DFT results

* cubic Mn$_8$B (space group #225): r²SCAN largest site-resolved magnetic moment 4.13 μB, saturation magnetisation μ_0M_s 0.93 T, modulus of the electron spin polarization P(E$_F$) 54 %
* monoclinic Co$_2$Au$_2$Se$_5$ (space group #6): r2SCAN+rVV10 (remark: the magnetic order is undecided) largest site-resolved magnetic moment 1.11 μB, saturation magnetisation μ_0M_s 0.11 T, modulus of the electron spin polarization P(E$_F$) 66 %, lowest energy among non-FM spin configurations, referenced to FM 0.0 meV per magnetic atom
* monoclinic Fe$_{21}$Al$_9$O$_{40}$ (space group #5): r2SCAN+U largest site-resolved magnetic moment 3.97 μB, saturation magnetisation μ_0M_s 0.34 T, lowest energy among non-FM spin configurations, referenced to FM -91 meV per magnetic atom
* orthorhombic MnFeRuO$_6$ (space group #31): r2SCAN+U largest site-resolved magnetic moment 3.84 μB, saturation magnetisation μ_0M_s 0.00 T, modulus of the electron spin polarization P(E$_F$) 0.00 %, lowest energy among non-FM spin configurations, referenced to FM -7 meV per magnetic atom
* monoclinic MgCo$_3$Zn$_2$ (space group #12): r²SCAN (remark: the magnetic order is undecided) largest site-resolved magnetic moment 1.92 μB, saturation magnetisation μ_0M_s 0.71 T, modulus of the electron spin polarization P(E$_F$) 42 %, lowest energy among non-FM spin configurations, referenced to FM 2 meV per magnetic atom
* rhombohedral ErMnO$_3$ (erbium manganite) (space group #146): r2SCAN+U (remark: 4f moments left out) largest site-resolved magnetic moment 3.87 μB, saturation magnetisation μ_0M_s 0.81 T, lowest energy among non-FM spin configurations, referenced to FM 65.7 meV per magnetic atom
* cubic Fe$_5$CoGe$_2$ (space group #224): r²SCAN largest site-resolved magnetic moment 2.80 μB, saturation magnetisation μ_0M_s 1.66 T, modulus of the electron spin polarization P(E$_F$) 41 %, lowest energy among non-FM spin configurations, referenced to FM 71 meV per magnetic atom
* triclinic Ni$_2$ScNbO$_6$ (space group #2): r2SCAN+U largest site-resolved magnetic moment 1.66 μB